Task: estimate the ωB97M-V/SMD//B3LYP-D4 result for intermediate 2 of the Si(GeH₃)(OH)₂-GeH₃ + HF₂⁻ reaction in water (Si–Ge scission, cluster model of SiGe) (4 further explicit waters, etchant at 1 mol/L, associative path; at this point: with the bond broken and a new group on the center).
Answer: IAO partial charge of the central Si 1.58 e, leaving-germanium IAO charge -0.35 e and Si–F Wiberg index for the newly created bond 0.60

Task: estimate the ωB97M-V/SMD//B3LYP-D4 result for the third transition state in the aqueous cleavage of the Si-Si bond of Si(OH)3-Si(SiH3)2GeH3 (a cluster model of SiGe) by water (3 further explicit waters, in pure water, associative path; at this point: H transfer).
Answer: IAO partial charge of the central Si 1.92 e and leaving-silicon IAO charge -0.27 e

Q: What does ωB97M-V/SMD//B3LYP-D4 give for the second transition state in the aqueous cleavage of the Si-C bond of Si(OH)3-CH3 (a cluster model of a low-k organosilicate) by acid hydrolysis with H3O⁺ (6 further explicit waters, etchant at 1 mol/L, dissociative path; at this point: H transfer)?
A: The IAO partial charge of the central Si is 1.96 e and the leaving-carbon IAO charge is -0.68 e.

Task: estimate the ωB97M-V/SMD//B3LYP-D4 result for the second intermediate in the aqueous cleavage of the Si-Si bond of SiH(OSiH3)(SiH3)-SiH3 (a cluster model of silicon's native oxide) by water (helped by H3PO4) (3 further explicit waters, etchant at 1 mol/L, associative path; at this point: with the bond broken and a new group on the center).
Answer: IAO partial charge of the central Si 1.16 e and leaving-silicon IAO charge -0.23 e

Task: estimate the ωB97M-V/SMD//B3LYP-D4 result for the fourth transition state in the aqueous cleavage of the Si-Si bond of Si(SiH3)2F-SiH3 (a cluster model of silicon) by NH2O⁻ (3 further explicit waters, etchant at 1 mol/L, associative path; at this point: H transfer).
Answer: IAO partial charge of the central Si 1.14 e and leaving-silicon IAO charge -0.06 e

Task: estimate the ωB97M-V/SMD//B3LYP-D4 result for the second intermediate in the aqueous cleavage of the Si-Si bond of SiHF-Si on an edge of a ten-atom cage cut from silicon and capped with H, as on a (100) face (a cluster model of silicon) by water (helped by H3PO4) (3 further explicit waters, etchant at 1 mol/L, associative path; at this point: with the bond broken and a new group on the center).
Answer: IAO partial charge of the central Si 1.29 e, leaving-silicon IAO charge -0.36 e and Si–O Wiberg index for the newly created bond 0.76

Q: What does ωB97M-V/SMD//B3LYP-D4 give for the third transition state in the aqueous cleavage of the Si-Si bond of Si(SiH3)3-SiH3 (a cluster model of silicon) by water (helped by H3PO4) (3 further explicit waters, etchant at 1 mol/L, associative path; at this point: 2 H transfers)?
A: The IAO partial charge of the central Si is 0.48 e and the leaving-silicon IAO charge is -0.08 e.

Q: What does ωB97M-V/SMD//B3LYP-D4 give for the second intermediate in the aqueous cleavage of the Si-Si bond of SiH2(NH2)-SiH3 (a cluster model of silicon-rich nitride) by water (3 further explicit waters, in pure water, associative path; at this point: with the bond broken and a new group on the center)?
A: The IAO partial charge of the central Si is 1.33 e, the leaving-silicon IAO charge is -0.22 e and the Si–O Wiberg index for the newly created bond is 0.86.

Task: estimate the ωB97M-V/SMD//B3LYP-D4 result for the fourth transition state in the aqueous cleavage of the Si-Si bond of Si(OH)F-Si on an edge of a ten-atom cage cut from silicon and capped with H, as on a (100) face (a cluster model of silicon) by acid hydrolysis with H3O⁺ (3 further explicit waters, etchant at 1 mol/L, associative path; at this point: 2 H transfers).
Answer: IAO partial charge of the central Si 1.61 e and leaving-silicon IAO charge -0.31 e

Q: What does ωB97M-V/SMD//B3LYP-D4 give for INT3 for the aqueous F⁻ cleavage of the Si-Ge bond in the SiF₃-Ge(GeH₃)₃ cluster model of SiGe (3 further explicit waters, etchant at 1 mol/L, associative path; at this point: with the bond broken and a new group on the center)?
A: The IAO partial charge of the central Si is 2.08 e, the leaving-germanium IAO charge is -0.43 e and the Si–O Wiberg index for the newly created bond is 0.58.